When a (110)-oriented surface of ScPt5Zn4 [P4/mmm] (8.2 Å thick) is calculated with r²SCAN, the average distance from each atom to its closest neighbor is 2.635 Å, the slab thickness d between the centres of the outermost atoms is 6.987 Å and the min. internuclear distance is 2.578 Å.
We ran SevenNet-l3i5 (machine-learned potential) on Ti3TaN [Pm-3m] and found that its volume per atom is 15 Å^3/atom.
When the (100) surface of Hf2Nb3C2N3 [C2/m] (9.2 Å film) is calculated with optB88-vdW, the electronic DOS in a window of about ±0.2 eV centered on the Fermi energy is 0.556 states/eV per atom.
When Ti7MoCN3 [Cm] is calculated with HSE, the electronic DOS in a window of about ±0.4 eV centered on the Fermi energy is 0.304 states/eV per atom.
We ran HSE on a (11-20)-oriented surface of Ni2AuInSb [P3m1] (4.2 Å thick) (remark: doubtful: it includes the strain energy of another functional's geometry) and found that its surface energy γ is 1.0 J m⁻².
When a (101)-oriented surface of CrSi [P4/nmm] (10.3 Å thick) is calculated with HSE, the work function φ is 4.9 eV. When CrSi (P213) is measured, the work function is 3.47 eV (298 K).
We ran HSE on Au2Sn3 [R-3c] (remark: doubtful: it includes the strain energy of another functional's geometry) and found that its formation enthalpy is 0.0 eV/atom.
When a (0001) film of CrAl3 (about 9 Å thick, with Ga for the outermost Al) is calculated with GGA-PBEsol, the net spin moment is 0.5 μB/atom.
When a (110)-oriented surface of Y3ZnGa2 [P4/mmm] (7.4 Å thick) is calculated with HSE (remark: doubtful: the cell's symmetry or starting geometry may have kept it from a lower structure), the work function φ is 3.6 eV.
When a neutral N vacancy (site 2 of 2) in Sc3Hf2ZrN6 [C2/m] (36-atom cell, from the pure elements) is calculated with GGA-PBEsol, the formation energy E_f is 3.9 eV.
We ran r2SCAN+D3(BJ) on phosphorus on the sulfur site (PS) (site 4 of 6) in ZrSn3S6Se2 [P3m1] (1/18 substitution) and found that its unit cell dimension a is 3.716 Å, its length of lattice vector c is 23.82 Å, its mean dopant-site bond length (CN = 3) is 2.576 Å and its relative change in mean atomic volume is -0.224 %.
When SrSnO2 [Pmmn] is calculated with MS0, the volume per atom is 21 Å^3/atom.
We ran LDA on a two-dimensional (2D) nanosheet of TaWMoSe6 [Cm] (2 layers thick) and found that its electronic DOS in a window of about ±0.2 eV centered on the Fermi energy is 0.447 states/eV per atom.
We ran MEAM (force field) on FeCoNi3 [I4mm] and found that its volume per atom is 11 Å^3/atom.
When a (010)-oriented surface of GaAlN2 [Pna21] (6.3 Å thick) is calculated with r²SCAN, the average distance from each atom to its closest neighbor is 1.834 Å, the slab thickness d between the centres of the outermost atoms is 4.774 Å and the min. internuclear distance is 1.781 Å.
We ran GGA-PBEsol on a (100)-oriented surface of Na2CdTiO4 [I-4] (10.2 Å thick) and found that its computed energy gap is 2.4 eV.
When a (001)-oriented surface of Pd2Ni [C2/m] (11.6 Å thick) is calculated with GGA-PBEsol, the work function φ is 5.1 eV.
When a neutral N vacancy (next to 3 Mo, 2 Ta and 1 W) in TaWMo2N4 [C2] (24-atom cell, from the pure elements) is calculated with HSE (remark: doubtful: it includes the strain energy of another functional's geometry), the formation energy E_f is 0.7 eV.
We ran HSE on sulfur on the chlorine site (SCl) in Cs2TiF4Cl2 [C2/m] (1/8 substitution) (remark: doubtful) and found that its computed largest E_g near the Fermi energy is 2.076 eV.
We ran GGA-PBEsol on AgInSeTe [R3m] (remark: without LO-TO splitting) and found that its ω_max(Γ) is 171 1/cm.
When Ba2SrFe2PbO9 [P-3m1] is calculated with r²SCAN, the computed energy gap is 0.0 eV.
We ran LDA on the (010) surface of CdGaNO [Pca21] (13.8 Å film) and found that its ionisation energy is 5.4 eV.
When a neutral tellurium vacancy (VTe) (site 1 of 2) in Sc6PTe3Se2 [C2/m] (pure-element reservoirs, 36-atom supercell) is calculated with SOGGA (remark: doubtful: it includes the strain energy of another functional's geometry), the formation energy E_f is 3.5 eV.
When the (110) surface of In2GeTe [I-42d] (6.8 Å film) is calculated with r²SCAN, the surface energy γ is 0.5 J m⁻².
When Ba2Sr2Pd [P4/mmm] is calculated with BEEF-vdW, the electronic DOS in a window of about ±0.4 eV centered on the Fermi energy is 0.855 states/eV per atom.
We ran HSE on a neutral H vacancy in H4CoO2Br2 [C2/m] (27-atom cell) and found that its computed energy gap between occupied and unoccupied states is 2.082 eV and its net μ_spin per cell is 10 μ_B.
We ran GGA-PBEsol on a (010)-oriented surface of CoNiB [Fdd2] (4.6 Å thick) and found that its net spin moment is 0.2 μB/atom.
We ran GGA-PBEsol on a (100)-oriented surface of SrPdAgSi2 [I-4m2] (4.3 Å thick) and found that its work function φ is 3.5 eV.
When a (010)-cut slab of Cu3GeO4 (with a thickness of about 11 Å, orientation given in the ordered crystal's own axes) is calculated with r²SCAN, the electronic DOS in a window of about ±0.2 eV centered on the Fermi energy is 0.327 states/eV per atom, the spin polarization P close to the Fermi level is -97.30 % and the highest spin magnetic moment among all atomic sites is 0.374 μ_B.
We ran GGA-PBEsol on a neutral native silicon interstitial (Si(i)) in Mg2LaSi2 [P4/mmm] (simulation box of 40 atoms) and found that its electronic DOS in a window of about ±0.4 eV centered on the Fermi energy is 0.350 states/eV per atom.
When Hf2Pt3 [I4/mmm] is calculated with r2SCAN+D3(BJ), the electronic DOS in a window of about ±0.2 eV centered on the Fermi energy is 0.423 states/eV per atom.
We ran r²SCAN on hafnium on the cobalt site (HfCo) in delafossite PdCoO2 [R-3m] (1/7 substitution) and found that its electronic DOS in a window of about ±0.4 eV centered on the Fermi energy is 0.317 states/eV per atom.